r2SCAN+rVV10 gives Nb adatom on free-standing N-doped monovacancy graphene, with the 3 atoms around the C vacancy replaced by N (at the saddle point for penetration through the sheet) (remark: the saddle is unconfirmed) a perpendicular distance from the mid-plane of the sheet of 1.00 angstrom, a Bader charge of Nb of 1.70 e, a Hirshfeld moment on Nb of 1.12 μ_B, a total magnetisation of 0.05 μ_B, a nearest-neighbour Nb–N distance of 1.88 angstrom and a nearest-neighbour Nb–C distance of 2.33 angstrom.
scalar-relativistic Hartree-Fock gives an isolated system of one neutral hydrogen atom and one neutral tellurium atom (lowest-energy state found, with respect to the isolated atoms) (remark: not checked against measurements) an interatomic potential energy U(r) at r = 1.2 Å of 1.934 eV, an interatomic potential energy U(r) at r = 1.3 Å of 0.045 eV and an interatomic potential energy U(r) at r = 1.4 Å of -1.057 eV.